According to rev-vdW-DF2, Al(C2H5)3Cl adsorbed on Al-terminated Ni2Al3(10-11) has a shortest bond from adsorbate C to surface Al of 2.09 Å, a shortest bond from adsorbate Cl to surface Al of 2.49 Å, a longest Al-C bond length within the adsorbate of 2.31 Å, a longest C-C bond length within the adsorbate of 1.54 Å and a Al-Cl bond length within the adsorbate of 2.31 Å. According to rev-vdW-DF2, CH3 on the Al/Co-terminated (110) surface of CoAl at an initial AlCl coverage of 4.4 nm⁻² (0.91 nm² surface supercell) has a shortest bond from adsorbate C to surface Al of 2.18 Å, a shortest bond from adsorbate C to surface Co of 2.18 Å and a longest C-H bond length within the adsorbate of 1.12 Å. According to rev-vdW-DF2, CH3C adsorbed on Al-terminated D023-ZrAl3(110) has a shortest bond from adsorbate C to surface Al of 1.92 Å, a shortest bond from adsorbate C to surface Zr of 2.52 Å, a C-C bond length within the adsorbate of 1.54 Å and a C-H bond length within the adsorbate of 1.10 Å. At the rev-vdW-DF2 level, CH3CHNCH3* on Al/Cu-terminated η2-CuAl(001), Miller indices in the b < c < a setting shows a shortest bond from adsorbate C to surface Al of 2.08 Å, a shortest bond from adsorbate N to surface Al of 2.00 Å, a C-C bond length within the adsorbate of 1.53 Å and a longest C-N bond length within the adsorbate of 1.51 Å.